Computed values

We ran PBEsol on HSE06 geometries on substitutional Li on the Zn site (LiZn) in ZnGaInO₄ (space group P2/m) (Ga and Zn ordered in rows, charge 0, spin 1/2, about C1 symmetry, nucleus: In with 6 O at 2.14 to 2.26 Å, 3.11 Å from the atom with the most spin) and found that its ¹¹⁵In nuclear quadrupole coupling constant is 203 MHz and its site spin magnetisation (Voronoi-cell integration) is -0.001 electrons.
When a vacancy on the O sublattice (VO) in cubic In₂O₃ (charge +1, spin 1/2, about C1 symmetry, nucleus: In with 5 O at 2.11 to 2.16 Å, 4.06 Å from the atom with the most spin) is calculated with PBEsol on HSE06 geometries (remark: probably depends on the cell's size), the ¹¹⁵In nuclear quadrupole coupling constant is 222 MHz and the site spin magnetisation (Voronoi-cell integration) is 0.054 electrons.